When C6H8N2S4 [P21/c] is calculated with r2SCAN+rVV10 shifted to the HSE06 gap, the zero-frequency electronic refractive index is 1.96, the high-frequency dielectric constant ε_∞ is 3.85, the optical constant n at 589 nm is 2.05, the long-wavelength birefringence is 0.206, the birefringence at 589 nm is 0.268 and the Abbe coefficient is 14.

When tetragonal Cs2CuCdBr6 [I4/mmm] is calculated with r2SCAN+rVV10 shifted to the HSE06 gap, the zero-frequency electronic refractive index is 2.13, the high-frequency dielectric constant ε_∞ is 4.55, the optical constant n at 589 nm is 3.10, the long-wavelength birefringence is 0.221, the birefringence at 589 nm is 1.429 and the direct absorption edge (α = 1 μm⁻¹) is 1.81 eV.

When monoclinic C10H16Cl3N5Os [C2/c] is calculated with r2SCAN+rVV10 shifted to the HSE06 gap, the zero-frequency electronic refractive index is 1.79, the high-frequency dielectric constant ε_∞ is 3.22, the optical constant n at 589 nm is 1.84, the long-wavelength birefringence is 0.091, the birefringence at 589 nm is 0.103 and the Abbe coefficient is 24.

When Magnéli phase Ti7O13 is calculated with r2SCAN+U shifted to the HSE06 gap, the zero-frequency electronic refractive index is 2.58, the high-frequency dielectric constant ε_∞ is 6.64, the optical constant n at 589 nm is 2.06, the long-wavelength birefringence is 0.466, the birefringence at 589 nm is 0.827 and the direct absorption edge (α = 1 μm⁻¹) is 1.39 eV.

When triclinic C12H12O7 [P-1] is calculated with r2SCAN+rVV10 shifted to the HSE06 gap, the zero-frequency electronic refractive index is 1.74, the high-frequency dielectric constant ε_∞ is 3.02, the optical constant n at 589 nm is 1.78, the long-wavelength birefringence is 0.391, the birefringence at 589 nm is 0.453 and the Abbe coefficient is 20.

When orthorhombic Cs2KU2O7 [Cmcm] is calculated with r2SCAN+U shifted to the HSE06 gap, the zero-frequency electronic refractive index is 1.95, the high-frequency dielectric constant ε_∞ is 3.82, the optical constant n at 589 nm is 2.00, the long-wavelength birefringence is 0.029, the birefringence at 589 nm is 0.023 and the Abbe coefficient is 26.

We ran r2SCAN+U shifted to the HSE06 gap on CaMg14MnO16 [P4/mmm] and found that its zero-frequency electronic refractive index is 1.73, its high-frequency dielectric constant ε_∞ is 3.01, its optical constant n at 589 nm is 1.75, its long-wavelength birefringence is 0.011, its birefringence at 589 nm is 0.012 and its Abbe coefficient is 56.

When trigonal RbCoSbF6 [P3] is calculated with r2SCAN+U shifted to the HSE06 gap, the zero-frequency electronic refractive index is 1.56, the high-frequency dielectric constant ε_∞ is 2.43, the optical constant n at 589 nm is 1.58, the long-wavelength birefringence is 0.069, the birefringence at 589 nm is 0.076 and the Abbe coefficient is 42.

We ran r2SCAN+rVV10 shifted to the HSE06 gap on orthorhombic Cs2NiCrS4 [Fddd] and found that its zero-frequency electronic refractive index is 2.56, its high-frequency dielectric constant ε_∞ is 6.55, its optical constant n at 589 nm is 3.04, its long-wavelength birefringence is 0.757, its birefringence at 589 nm is 2.285 and its direct absorption edge (α = 1 μm⁻¹) is 1.18 eV.

We ran r2SCAN shifted to the HSE06 gap on AgCrHfSe4 [Imma] and found that its zero-frequency electronic refractive index is 3.12, its high-frequency dielectric constant ε_∞ is 9.75, its optical constant n at 589 nm is 3.49, its long-wavelength birefringence is 0.085, its birefringence at 589 nm is 0.218 and its direct absorption edge (α = 1 μm⁻¹) is 1.29 eV.

When orthorhombic SmCuTeS [Pbca] is calculated with r2SCAN shifted to the HSE06 gap, the zero-frequency electronic refractive index is 3.21, the high-frequency dielectric constant ε_∞ is 10.3, the optical constant n at 589 nm is 3.65, the long-wavelength birefringence is 0.032, the birefringence at 589 nm is 0.159 and the direct absorption edge (α = 1 μm⁻¹) is 0.94 eV.

When monoclinic C12H8FeN2 [P2_1/m] is calculated with r2SCAN+rVV10 shifted to the HSE06 gap, the zero-frequency electronic refractive index is 1.83, the high-frequency dielectric constant ε_∞ is 3.35, the optical constant n at 589 nm is 1.87, the long-wavelength birefringence is 0.113, the birefringence at 589 nm is 0.138 and the Abbe coefficient is 30.

We ran r2SCAN+U shifted to the HSE06 gap on monoclinic LuCrO2 [P2/c] and found that its zero-frequency electronic refractive index is 2.97, its high-frequency dielectric constant ε_∞ is 8.83, its optical constant n at 589 nm is 1.93, its long-wavelength birefringence is 1.335, its birefringence at 589 nm is 0.389 and its direct absorption edge (α = 1 μm⁻¹) is 1.15 eV.

We ran r2SCAN shifted to the HSE06 gap on cubic LiNbFeGe [F-43m] and found that its zero-frequency electronic refractive index is 4.63, its high-frequency dielectric constant ε_∞ is 21.4, its optical constant n at 589 nm is 6.98, its direct absorption edge (α = 1 μm⁻¹) is 2.08 eV, its computed absorption onset relative to the band gap is 0.83 eV and its direct absorption edge (α = 10 μm⁻¹) is 2.21 eV.

We ran r2SCAN+U shifted to the HSE06 gap on triclinic Mn2P3O10 [P-1] and found that its zero-frequency electronic refractive index is 1.64, its high-frequency dielectric constant ε_∞ is 2.68, its optical constant n at 589 nm is 1.73, its long-wavelength birefringence is 0.198, its birefringence at 589 nm is 0.339 and its direct absorption edge (α = 1 μm⁻¹) is 2.61 eV.

We ran r2SCAN+U shifted to the HSE06 gap on orthorhombic Mn2SiO5 [Pnnm] and found that its zero-frequency electronic refractive index is 1.92, its high-frequency dielectric constant ε_∞ is 3.70, its optical constant n at 589 nm is 2.01, its long-wavelength birefringence is 0.133, its birefringence at 589 nm is 0.149 and its Abbe coefficient is 11.

We ran r2SCAN shifted to the HSE06 gap on Ba3Si6O12N2 [P-3] and found that its zero-frequency electronic refractive index is 1.70, its high-frequency dielectric constant ε_∞ is 2.89, its optical constant n at 589 nm is 1.72, its long-wavelength birefringence is 0.012, its birefringence at 589 nm is 0.013 and its Abbe coefficient is 67.

We ran r2SCAN shifted to the HSE06 gap + spin-orbit coupling on Cs2Sr3I8 [C2/m] and found that its zero-frequency electronic refractive index is 1.75, its high-frequency dielectric constant ε_∞ is 3.06, its optical constant n at 589 nm is 1.79, its long-wavelength birefringence is 0.004, its birefringence at 589 nm is 0.004 and its Abbe coefficient is 25.

We ran r2SCAN shifted to the HSE06 gap + spin-orbit coupling on orthorhombic Li3At2Cl [Imm2] and found that its zero-frequency electronic refractive index is 1.89, its high-frequency dielectric constant ε_∞ is 3.57, its optical constant n at 589 nm is 1.95, its long-wavelength birefringence is 0.011, its birefringence at 589 nm is 0.013 and its Abbe coefficient is 18.

We ran r2SCAN shifted to the HSE06 gap on rhombohedral Na3Li3CdCl8 [R-3m] and found that its zero-frequency electronic refractive index is 1.67, its high-frequency dielectric constant ε_∞ is 2.80, its optical constant n at 589 nm is 1.69, its long-wavelength birefringence is 0.007, its birefringence at 589 nm is 0.008 and its Abbe coefficient is 46.

When monoclinic K2LiPuCl6 [P2_1/c] is calculated with r2SCAN+rVV10 shifted to the HSE06 gap, the zero-frequency electronic refractive index is 1.64, the high-frequency dielectric constant ε_∞ is 2.70, the optical constant n at 589 nm is 1.66, the long-wavelength birefringence is 0.009, the birefringence at 589 nm is 0.010 and the Abbe coefficient is 53.

We ran r2SCAN shifted to the HSE06 gap on orthorhombic Ca2Cu3O5 [Cmmm] and found that its zero-frequency electronic refractive index is 2.41, its high-frequency dielectric constant ε_∞ is 5.79, its optical constant n at 589 nm is 2.63, its long-wavelength birefringence is 0.888, its birefringence at 589 nm is 1.202 and its Abbe coefficient is 7.2.

We ran r2SCAN+rVV10 shifted to the HSE06 gap on monoclinic Rb3PuCl6 [P2_1/c] and found that its zero-frequency electronic refractive index is 1.57, its high-frequency dielectric constant ε_∞ is 2.46, its optical constant n at 589 nm is 1.58, its long-wavelength birefringence is 0.004, its birefringence at 589 nm is 0.004 and its Abbe coefficient is 58.

We ran r2SCAN+rVV10 shifted to the HSE06 gap on monoclinic SrB2Cl8 [C2/c] and found that its zero-frequency electronic refractive index is 1.70, its high-frequency dielectric constant ε_∞ is 2.89, its optical constant n at 589 nm is 1.72, its long-wavelength birefringence is 0.021, its birefringence at 589 nm is 0.023 and its Abbe coefficient is 53.

We ran r2SCAN shifted to the HSE06 gap on orthorhombic KSF5 [Pnma] and found that its zero-frequency electronic refractive index is 1.50, its high-frequency dielectric constant ε_∞ is 2.26, its optical constant n at 589 nm is 1.51, its long-wavelength birefringence is 0.120, its birefringence at 589 nm is 0.127 and its Abbe coefficient is 57.

We ran r2SCAN+rVV10 shifted to the HSE06 gap on orthorhombic C9H8OS [P2_12_12_1] and found that its zero-frequency electronic refractive index is 1.82, its high-frequency dielectric constant ε_∞ is 3.31, its optical constant n at 589 nm is 1.88, its long-wavelength birefringence is 0.419, its birefringence at 589 nm is 0.497 and its Abbe coefficient is 17.

When orthorhombic KY(TeO3)2 [Pnma] is calculated with r2SCAN shifted to the HSE06 gap, the zero-frequency electronic refractive index is 1.86, the high-frequency dielectric constant ε_∞ is 3.46, the optical constant n at 589 nm is 1.90, the long-wavelength birefringence is 0.095, the birefringence at 589 nm is 0.109 and the Abbe coefficient is 28.

When monoclinic PbGdF5 [C2/c] is calculated with r2SCAN shifted to the HSE06 gap, the zero-frequency electronic refractive index is 1.72, the high-frequency dielectric constant ε_∞ is 2.95, the optical constant n at 589 nm is 1.74, the long-wavelength birefringence is 0.020, the birefringence at 589 nm is 0.021 and the Abbe coefficient is 52.

When triclinic AgPd(SO4)2 [P-1] is calculated with r2SCAN shifted to the HSE06 gap, the zero-frequency electronic refractive index is 2.10, the high-frequency dielectric constant ε_∞ is 4.39, the optical constant n at 589 nm is 2.31, the long-wavelength birefringence is 0.181, the birefringence at 589 nm is 0.246 and the direct absorption edge (α = 1 μm⁻¹) is 2.36 eV.

When orthorhombic CaMg14FeO16 [Pmmm] is calculated with r2SCAN+U shifted to the HSE06 gap, the zero-frequency electronic refractive index is 1.76, the high-frequency dielectric constant ε_∞ is 3.09, the optical constant n at 589 nm is 1.78, the long-wavelength birefringence is 0.014, the birefringence at 589 nm is 0.015 and the Abbe coefficient is 50.

We ran r2SCAN shifted to the HSE06 gap + spin-orbit coupling on rhombohedral La2GeAt2 [R-3m] and found that its zero-frequency electronic refractive index is 3.49, its high-frequency dielectric constant ε_∞ is 12.2, its optical constant n at 589 nm is 2.46, its long-wavelength birefringence is 0.710, its birefringence at 589 nm is 0.706 and its direct absorption edge (α = 1 μm⁻¹) is 0.66 eV.

We ran r2SCAN shifted to the HSE06 gap on rhombohedral BaCa6V4O17 [R-3m] and found that its zero-frequency electronic refractive index is 1.93, its high-frequency dielectric constant ε_∞ is 3.74, its optical constant n at 589 nm is 1.98, its long-wavelength birefringence is 0.046, its birefringence at 589 nm is 0.055 and its Abbe coefficient is 27.